First-principles data

At the r²SCAN level, Cr2Cu5Ga3 [P4/mmm] shows a magnetic moment per atom of 0.00 μB/atom.

At the r²SCAN level, triclinic magnesium pyroborate shows a magnetic moment per atom of 0.00 μB/atom.

At the r2SCAN+U level, AlRuVO5 [P2_1/c] shows a magnetic moment per atom of 0.00 μB/atom.

According to r2SCAN+rVV10, K18BiP5 [P-6m2] has a magnetic moment per atom of 0.00 μB/atom.

At the r2SCAN+rVV10 level, Sn(NO3)2 [P2_13] shows a magnetic moment per atom of 0.00 μB/atom.

According to r²SCAN, LaYRhAl4Si2 [I4mm] has a magnetic moment per atom of 0.00 μB/atom.

According to r2SCAN+U+rVV10, 3R-LaCuO2 has a magnetic moment per atom of 0.00 μB/atom.

At the r2SCAN+rVV10 level, HoGaBr6 [R-3m] (remark: 4f moments left out) shows a magnetic moment per atom of 0.00 μB/atom.